Simulation summary

| formula | space group | case | functional | remark | result |
|---|---|---|---|---|---|
| (11-20)-oriented ordered MnSe0.5Te0.5 surface | R3m, #160 | 4.2 Å film | PBEsol | not the ground state; doubtful | D(E) averaged from about 0.2 eV below to about 0.2 eV above EF 0.294 states/eV per atom; spin polarization near the Fermi level -53.95 % |
| CuScSi | - | (10-10) surface slab, about 11 Å thick (on the ordered crystal's own axes) | PBEsol | - | D(E) averaged from about 0.2 eV below to about 0.2 eV above EF 0.318 states/eV per atom |
| (010)-oriented Nb3AsP2 surface | Imm2, #44 | 10.1 Å film | AM05 | - | D(E) averaged from about 0.2 eV below to about 0.2 eV above EF 0.614 states/eV per atom |
| ordered Ca0.75Sr0.25 | Pm-3m, #221 | - | LDA | - | D(E) averaged from about 0.2 eV below to about 0.2 eV above EF 1.125 states/eV per atom |
| ScSb | - | (001) surface slab, about 12 Å thick, with Y for the outermost Sc | PW91 | - | D(E) averaged from about 0.2 eV below to about 0.2 eV above EF 0.195 states/eV per atom |
| (010)-oriented ZrGa2-type Al2Ti surface | - | 12.1 Å film | WC | - | D(E) averaged from about 0.2 eV below to about 0.2 eV above EF 0.469 states/eV per atom |
| (100)-oriented TiSi surface | Cmmm, #65 | 3.6 Å film | LDA | doubtful | D(E) averaged from about 0.2 eV below to about 0.2 eV above EF 1.052 states/eV per atom |
| orthorhombic PtSi | - | - | PBE | - | D(E) averaged from about 0.2 eV below to about 0.2 eV above EF 0.235 states/eV per atom |